Calculated properties

Q: What does r²SCAN give for tetragonal GdKNaNbO5 (P4/nmm)?
A: The ratio of bulk to shear moduli (K/G) is 2.06, the speed of sound (longitudinal) is 5.36 km/s, the sound velocity vT (shear mode) is 2.91 km/s, the Debye-averaged speed of sound is 3.24 km/s, the T_Debye is 395 K and the κ_min is 1.0 W/mK.